First-principles data

Task: estimate the r2SCAN+rVV10 result for Cu2Bi2Se5 (R-3m).
Answer: density ρ 6.99 g cm⁻³, energy above the lowest-energy combination of other phases 20 meV/atom, atomisation energy per atom 3.29 eV/atom and density of states at the Fermi level 0.26 per eV per atom

Q: What does r2SCAN give for MnTlO3 (Pnma)?
A: The density ρ is 9.06 g cm⁻³, the energy above the lowest-energy combination of other phases is 108 meV/atom, the atomisation energy per atom is 4.19 eV/atom and the density of states at the Fermi level is 0.16 per eV per atom.

Q: What does r2SCAN+rVV10 give for MgCu2SiTe4 (Pnma)?
A: The density ρ is 5.22 g cm⁻³, the energy above the lowest-energy combination of other phases is 72 meV/atom and the atomisation energy per atom is 3.38 eV/atom.

Task: estimate the r2SCAN+rVV10 result for HfMnBi2S6 (P21/c).
Answer: density ρ 6.42 g cm⁻³, energy above the lowest-energy combination of other phases 26 meV/atom and atomisation energy per atom 4.33 eV/atom

Q: What does r2SCAN+rVV10 give for VAu2Sb (I4/mmm)?
A: The density ρ is 12.30 g cm⁻³, the energy above the lowest-energy combination of other phases is 211 meV/atom, the atomisation energy per atom is 3.78 eV/atom and the density of states at the Fermi level is 0.45 per eV per atom.

Q: What does r2SCAN give for ScVCoB6 (Pbam)?
A: The density ρ is 4.91 g cm⁻³, the energy above the lowest-energy combination of other phases is -4 meV/atom, the atomisation energy per atom is 6.32 eV/atom and the density of states at the Fermi level is 0.41 per eV per atom.

Task: estimate the r2SCAN result for TaO (Pm-3m).
Answer: density ρ 13.16 g cm⁻³

Task: estimate the PBEsol result for Co3Si (Cmcm).
Answer: density ρ 8.23 g cm⁻³, energy above the lowest-energy combination of other phases 10 meV/atom and density of states at the Fermi level 0.49 per eV per atom

Q: What does r2SCAN give for BeB2C2 (Pm)?
A: The density ρ is 2.29 g cm⁻³, the energy above the lowest-energy combination of other phases is 29 meV/atom and the atomisation energy per atom is 6.41 eV/atom.

Q: What does r2SCAN give for CuCa2LiSeS2 (R3m)?
A: The density ρ is 3.47 g cm⁻³, the energy above the lowest-energy combination of other phases is 18 meV/atom and the atomisation energy per atom is 4.31 eV/atom.

Q: What does r2SCAN give for Mo2WN (P-1)?
A: The density ρ is 12.48 g cm⁻³, the energy above the lowest-energy combination of other phases is 81 meV/atom, the atomisation energy per atom is 6.20 eV/atom and the density of states at the Fermi level is 0.44 per eV per atom.

Task: estimate the r2SCAN+rVV10 result for WRu2O7 (P21/c).
Answer: density ρ 7.27 g cm⁻³, energy above the lowest-energy combination of other phases 78 meV/atom and atomisation energy per atom 5.77 eV/atom

Task: estimate the HSEsol result for Cu4Bi2Te3Se2 (R-3m).
Answer: density ρ 7.62 g cm⁻³ and energy above the lowest-energy combination of other phases 33 meV/atom

Task: estimate the r2SCAN result for Pd3Ni (P63/mmc).
Answer: density ρ 11.06 g cm⁻³, energy above the lowest-energy combination of other phases 59 meV/atom, atomisation energy per atom 4.20 eV/atom and density of states at the Fermi level 0.83 per eV per atom

Task: estimate the r2SCAN result for VTi3C4 (Cmmm).
Answer: density ρ 5.14 g cm⁻³, energy above the lowest-energy combination of other phases 14 meV/atom, atomisation energy per atom 7.02 eV/atom and density of states at the Fermi level 0.29 per eV per atom

Q: What does r2SCAN give for K2O (P63/mmc)?
A: The density ρ is 2.70 g cm⁻³, the energy above the lowest-energy combination of other phases is 113 meV/atom and the atomisation energy per atom is 2.57 eV/atom.
Experimentally, K2O (Fm-3m) has a density of 2.333 g/cm³ and a cohesive energy of 2.72 eV per atom (heats of formation).